crystal & case & theory & remark & wave number (harmonic) [cm⁻¹] & harmonic vibrational frequency upon H-to-D isotopic substitution [cm⁻¹] \\
\hline
OH-terminated α-cristobalite SiO2(101) with 4.9 single Si-OH groups per nm² & band of the Si-O stretch of O bonded to Ge and Si (mixed with the Ge-O stretch of O bonded to Ge and Si; one mode per cell) at the reacting site after the step Ge-O-H* + HfCl4 → Ge-O-HfCl3* + HCl (earlier: GeCl4 binds at O-H and loses Cl as HCl, then H2O replaces the grafted group's Cl with OH, releasing HCl (three times)), 1.6 nm² cell & r2SCAN+rVV10 & such values missed their lab check in r2SCAN+rVV10; the product may have lower forms & 1017 & 1019 \\